Co5CuGa4 (P4/mmm)
functional: BEEF-vdW
remark: doubtful: it includes the strain energy of another functional's geometry
E_form: -0.14 eV atom⁻¹

CaYSn2 (P4/mmm)
functional: BLYP
E_form: -0.57 eV atom⁻¹

TaSn2PtSe8 (P3m1)
functional: HSE06
remark: doubtful: it includes the strain energy of another functional's geometry
E_form: -0.50 eV atom⁻¹

Nb2Co2GaSb (I-42d)
functional: r2SCAN
E_form: -0.41 eV atom⁻¹

Y2SSeH2 (P-3m1)
functional: SG4
remark: doubtful: it includes the strain energy of another functional's geometry
E_form: -1.52 eV atom⁻¹

Ti5MoSi4 (P4/m)
functional: vdW-DF-C09
remark: doubtful: it includes the strain energy of another functional's geometry
E_form: -0.80 eV atom⁻¹

Cs2TaBr2I4 (C2/m)
functional: HSE06
remark: doubtful: it includes the strain energy of another functional's geometry
E_form: -1.24 eV atom⁻¹

In3GaTeSe3 (Pm)
functional: PET-OMat-S+D3(BJ) (machine-learned potential)
E_form: -0.44 eV atom⁻¹

Ga2Al3P3Sb2 (Imm2)
functional: PET-OMat-S (machine-learned potential)
E_form: -0.32 eV atom⁻¹

SrFe2O6 (P-31m)
functional: PBEsol
remark: not the ground state
E_form: -1.64 eV atom⁻¹

Ta2WMoO11 (R3m), sheet, 1 layer
functional: TPSS
remark: doubtful: it includes the strain energy of another functional's geometry
E_form: -2.35 eV atom⁻¹

Ba4Ag8SnBiAs6 (I-42m)
functional: PBEsol
E_form: -0.50 eV atom⁻¹

CaY2Te3 (P-3m1)
functional: r2SCAN
E_form: -1.67 eV atom⁻¹

BaScCuSe3 (Cmcm)
functional: BEEF-vdW
remark: doubtful: it includes the strain energy of another functional's geometry
E_form: -1.51 eV atom⁻¹

Hf10MoWCu4 (Cmmm)
functional: r2SCAN
remark: doubtful: it includes the strain energy of another functional's geometry
E_form: 0.02 eV atom⁻¹

LaVO4 (P4/nbm)
functional: PBEsol
E_form: -3.02 eV atom⁻¹